1. ordered Nb0.5Ta0.5Ru2 (space group Amm2, no. 38): r²SCAN average distance between Ru and its 8 nearest neighbours 2.750 Å